First-principles data

Crystal & Space group & System & Functional & Remark & E_vac − EF [eV] \\
\hline
CoFeLa2CGe2(010) surface & Cm, no. 8 & t_film = 4.0 Å & TM & - & 3.4 \\
V2Te3 & - & bismuth atom occupying a tellurium lattice site (Bi_Te) (site 1 of 3) in a sheet, doped with 5.56% bismuth & optB88-vdW & - & 4.6 \\
Mn3Fe2Co & Cmm2 & (010) surface, 5.9 Å film & PBEsol & doubtful & 5.0 \\
Hf2ZrIn3 & - & (010) film, about 13 Å thick ({110} on the underlying tetragonal axes), with Sn for the outermost In & rMS-RPBEl & - & 3.6 \\
Fe3Si4(001) surface & C2/m, no. 12 & t_film = 13.3 Å & PBEsol & - & 4.3 \\
La2CaTe3(10-10) surface & P-3m1, no. 164 & t_film = 15.5 Å & LDA & - & 3.5 \\
Ni5Pt2(001) surface & I4/mmm, no. 139 & t_film = 12.0 Å & LDA & - & 5.9 \\
CaPtAl & Pbcm & (010) surface, 15.1 Å film & BEEF-vdW & - & 3.6 \\